First-principles data

When a freestanding 0.42 nm (11-20) film of Al3Pd2 (space group #164) (number of atomic layers: 2, T: 300 K, transport axis: [1-100]) is calculated with PBEsol + non-self-consistent spin-orbit coupling on rescaled r2SCAN geometries (remark: not checked against measurements), the ballistic conductance per unit width is 5.19 G₀/nm, the area-normalized ballistic conductance is 0.956 ×10¹⁵ S/m², the area-normalized ballistic conductance relative to bulk is 1.69 and the σ/σ_bulk in the constant relaxation time approximation with τ = τ_bulk is 1.05. We ran r²SCAN on a freestanding 0.5 nm (0001) film of Al3Cu2 (space group #164) (5 atomic layers thick, terminated on each side by Al 0.95 Å above the next Cu plane before relaxation, current in the [11-20] direction at 300 K) (remark: not checked against measurements) and found that its ballistic conductance per unit width at E − EF = -0.2 eV is 7.51 G₀/nm, its ballistic conductance per unit width at E − EF = -0.1 eV is 7.53 G₀/nm, its ballistic conductance per unit width at E − EF = +0.1 eV is 6.62 G₀/nm and its ballistic conductance per unit width at E − EF = +0.2 eV is 5.82 G₀/nm. When a freestanding 1.85 nm (111) film of AlTi (space group #123) (8 atomic layers thick, transport along [1-10] at 300 K, indices refer to the four-atom unit cell) is calculated with PBEsol on rescaled r2SCAN geometries (remark: not checked against measurements; a lower magnetic state may have been missed; functionals differ widely on its moments), the ballistic conductance per unit width is 14.2 G₀/nm, the area-normalized ballistic conductance is 0.599 ×10¹⁵ S/m², the area-normalized ballistic conductance relative to bulk is 0.676, the σ/σ_bulk in the constant relaxation time approximation with τ = τ_bulk is 0.457 and the majority-spin fraction of the ballistic conductance is 46 %. When a freestanding 1.49 nm (110) film of Al2Au (space group #225) (number of atomic layers: 7, T: 300 K, transport axis: [001]) is calculated with r²SCAN (remark: not checked against measurements), the ballistic conductance per unit width at E − EF = -0.2 eV is 13.4 G₀/nm, the ballistic conductance per unit width at E − EF = -0.1 eV is 13.0 G₀/nm, the ballistic conductance per unit width at E − EF = +0.1 eV is 11.4 G₀/nm and the ballistic conductance per unit width at E − EF = +0.2 eV is 9.81 G₀/nm. When a free-standing 2.28 nm thick (112) film of Al3Ti (space group I4/mmm) (D022 structure, 10 atomic layers, 300 K, current along [11-1]) is calculated with RPBE on rescaled r2SCAN geometries (remark: not checked against measurements; functionals differ widely on its moments), the ballistic conductance per unit width is 10.6 G₀/nm, the area-normalized ballistic conductance is 0.355 ×10¹⁵ S/m², the area-normalized ballistic conductance relative to bulk is 0.707 and the σ/σ_bulk in the constant relaxation time approximation with τ = τ_bulk is 0.433. When a freestanding 0.18 nm (100) film of Mo3Si (space group #223) (thickness 1 atomic layer, Mo/Si-terminated on both sides, T = 300 K, transport along the less conducting of the in-plane <100> axes) is calculated with PBEsol on rescaled r2SCAN geometries (remark: not checked against measurements; partly reconstructed from the ideal cut; functionals differ widely on its moments; very sensitive to the Fermi level), the ballistic conductance per unit width is 0.942 G₀/nm, the area-normalized ballistic conductance is 0.400 ×10¹⁵ S/m², the area-normalized ballistic conductance relative to bulk is 0.494 and the σ/σ_bulk in the constant relaxation time approximation with τ = τ_bulk is 0.236. When a free-standing 1.25 nm thick (110) film of PtAl2 (space group Fm-3m) (6 atomic layers, 300 K, current along [001]) is calculated with PBEsol + non-self-consistent spin-orbit coupling on rescaled r2SCAN geometries (remark: not checked against measurements), the ballistic conductance per unit width at E − EF = -0.2 eV is 8.73 G₀/nm, the ballistic conductance per unit width at E − EF = -0.1 eV is 9.29 G₀/nm, the ballistic conductance per unit width at E − EF = +0.1 eV is 10.4 G₀/nm and the ballistic conductance per unit width at E − EF = +0.2 eV is 9.57 G₀/nm. When a free-standing 0.74 nm thick (100) film of Ni2Si (space group Pnma) (18 atomic layers, both faces Ni-terminated and cut 0.63 Å above the next Ni layer, 300 K, current along [010]) is calculated with PBEsol on rescaled r2SCAN geometries (remark: not checked against measurements), the ballistic conductance per unit width at E − EF = -0.2 eV is 8.34 G₀/nm, the ballistic conductance per unit width at E − EF = -0.1 eV is 7.24 G₀/nm, the ballistic conductance per unit width at E − EF = +0.1 eV is 6.12 G₀/nm and the ballistic conductance per unit width at E − EF = +0.2 eV is 5.30 G₀/nm.